First-principles data

compound, symmetry, case, functional, remark, valence band maximum below the vacuum level [eV]
HfZr2S3Se3, R3, "sheet, 3 layers", rev-vdW-DF2, doubtful, 6.02
rhombohedral Cs4ZnAs2, R-3m, "(11-20) facet, slab thickness = 15.4 Å", r2SCAN, -, 2.37
HfZr2S6, -, ultrathin sheet, MS1, -, 6.74
In2Ga2P3As, P3m1, "(11-20) surface, 6.0 Å film", r2SCAN, -, 5.64